Computed values

PBE predicts that the (010) surface of orthorhombic PtSi in Pnma (5.4 Å film) has a vacuum work function of 4.8 eV. In the lab, PtSi (Pnma) shows a work function of 4.97 eV.